Calculated properties

orthorhombic nickel trialuminide (NiAl₃) (Pnma) (Fe3C type, c < a < b setting, pulled along [100] with all other stress components zero) was studied in RPBE (remark: not checked against measurements), where its engineering tensile strain at the peak stress equals 11.4 %.
hexagonal cadmium(II) selenide (CdSe) (P6₃mc) (hexagonal wurtzite, tensile loading parallel to [0001], cell otherwise free to deform) was studied in PBEsol (remark: not checked against measurements), where its engineering tensile strain at the peak stress equals 16.8 %.
orthorhombic iridium monosilicide (IrSi) (Pnma) (MnP-type, b < a < c, uniaxial tension along [100], all other stress components relaxed) was studied in PBEsol (remark: not checked against measurements; the crystal gives way abruptly), where its engineering tensile strain at the peak stress equals 4.6 %.
Within r2SCAN, orthorhombic dinickel silicide (Ni₂Si) (Pnma) (Co₂Si-type, b < a < c, uniaxial tension along [100], all other stress components relaxed) (remark: not checked against measurements) is found to have an engineering tensile strain at the peak stress of 6.6 %.